{"formula": "Na2Pd3S4", "sg": "Immm", "xc": "r2SCAN", "total magnetic moment per atom [μ_B/atom]": 0.00}